ScBiO4 (P2/c) by DFT (r2SCAN) => modulus of elasticity in shear 69 GPa, tensile modulus 180 GPa
YH2IO6 (P2_1/c) by r2SCAN+rVV10 => modulus of elasticity in shear 55 GPa, tensile modulus 126 GPa
Fe2Zn3SiS8 (P-4) by DFT (r2SCAN) => modulus of elasticity in shear 27 GPa, tensile modulus 67 GPa
Ga2Mn2Pa (I4/mmm) by DFT (r2SCAN) => modulus of elasticity in shear 57 GPa, tensile modulus 142 GPa
V2Zn2O7 (P-1) by DFT (r2SCAN) => modulus of elasticity in shear 36 GPa, tensile modulus 98 GPa
Fe2Ca2SrO5Cl2 (I4/mmm) by DFT (r2SCAN) => modulus of elasticity in shear 46 GPa, tensile modulus 114 GPa
Cu2O3 (R-3c) by r2SCAN+U => modulus of elasticity in shear 97 GPa, tensile modulus 251 GPa
WBiO4 (Pna2_1) by r2SCAN+U => modulus of elasticity in shear 60 GPa, tensile modulus 150 GPa
Al2SbAs (P-4m2) by r2SCAN+rVV10 => modulus of elasticity in shear 38 GPa, tensile modulus 95 GPa
Ti7CrC8 (Fm-3m) by DFT (r2SCAN) => modulus of elasticity in shear 171 GPa, tensile modulus 420 GPa
NaAuF2 (R-3m) by DFT (r2SCAN) => modulus of elasticity in shear 11 GPa, tensile modulus 32 GPa
Ni2Fe10O21Se2 (R32) by r2SCAN+U+rVV10 => modulus of elasticity in shear 52 GPa, tensile modulus 131 GPa
Co16Mn7ScSi8 (Fm-3m) by DFT (r2SCAN) => modulus of elasticity in shear 122 GPa, tensile modulus 310 GPa
Mo2WBe3N6 (P6_3cm) by DFT (r2SCAN) => modulus of elasticity in shear 189 GPa, tensile modulus 466 GPa
AgMg2P2O8 (P2_1/c) by DFT (r2SCAN) => modulus of elasticity in shear 45 GPa, tensile modulus 116 GPa
ReN2 (C2/m) by DFT (r2SCAN) => modulus of elasticity in shear 238 GPa, tensile modulus 594 GPa
BeNiSi (Cmce) by DFT (r2SCAN) => modulus of elasticity in shear 98 GPa, tensile modulus 240 GPa
W7Ti (Im-3m) by DFT (r2SCAN) => modulus of elasticity in shear 132 GPa, tensile modulus 345 GPa
CoMnLiGe (F-43m) by DFT (r2SCAN) => modulus of elasticity in shear 78 GPa, tensile modulus 189 GPa
Cs2LiYF6 (Fm-3m) by DFT (r2SCAN) => modulus of elasticity in shear 11 GPa, tensile modulus 31 GPa
Mn2NaO4 (Pnma) by r2SCAN+U => modulus of elasticity in shear 74 GPa, tensile modulus 184 GPa
KCo3Ru4O12 (Im-3) by DFT (r2SCAN) => modulus of elasticity in shear 88 GPa, tensile modulus 233 GPa
TcMoC2 (R-3m) by DFT (r2SCAN) => modulus of elasticity in shear 206 GPa, tensile modulus 519 GPa
TiAsTe (Immm) by r2SCAN+rVV10 => modulus of elasticity in shear 73 GPa, tensile modulus 173 GPa
FeNi2SbO6 (R3) by r2SCAN+U => modulus of elasticity in shear 85 GPa, tensile modulus 222 GPa
SnCdCaGeTe4 (Pmmm) by r2SCAN+rVV10 => modulus of elasticity in shear 28 GPa, tensile modulus 70 GPa
Ca3Lu2CrFe4C10 (Amm2) by DFT (r2SCAN) => modulus of elasticity in shear 83 GPa, tensile modulus 203 GPa
Al2Co2Mn2SrSi2 (P4mm) by DFT (r2SCAN) => modulus of elasticity in shear 72 GPa, tensile modulus 167 GPa
CaBe4CN2 (R-3m) by DFT (r2SCAN) => modulus of elasticity in shear 173 GPa, tensile modulus 393 GPa
Mo3TiAlN6 (P6_322) by DFT-PBEsol => modulus of elasticity in shear 175 GPa, tensile modulus 436 GPa
Cu11Pd3Ni6Co8 (P4/mmm) by DFT (r2SCAN) => modulus of elasticity in shear 77 GPa, tensile modulus 203 GPa
BaPt3O4 (Pm-3n) by DFT (r2SCAN) => modulus of elasticity in shear 75 GPa, tensile modulus 198 GPa